First-principles data

r2SCAN+rVV10 gives the band of the O-H stretch of hydrogen-bonded OH bonded to Si (one mode per cell) at the reacting site after the step O-H* + O-MoOCl3* → (O)2MoOCl2* + HCl (earlier: MoOCl4 binds at O-H and loses Cl as HCl) on a-SiO2 surface at a coverage of 4.1 OH/nm² (1.5 nm² cell) (remark: such values missed their lab check in r2SCAN+rVV10; one small patch, and a learned potential made the glass; the product may have lower forms; rough for a hydrogen-bonded group) an anharmonic wavenumber ν̃_anh (Morse approximation) of 3309 cm^-1.